Computed values

At the r2SCAN ΔSCF on r2SCAN+rVV10 geometries level, a surface Au atom (bonded to 9 Au; level with the surface's top heavy atom; one of 16 alike) of clean (111) surface of gold (remark: the real surface's full reconstruction is left out) shows a binding energy of the Au 4f7/2 photoemission line (zero at the Fermi level, calibrated using one measured line) of 83.49 eV, a ΔEB(Au 4f7/2) relative to the substrate line of -0.45 eV, an initial-state component of the Au 4f7/2 binding energy shift with respect to the substrate line of -0.44 eV and an Au 4f7/2 final-state shift vs. the substrate line of -0.01 eV.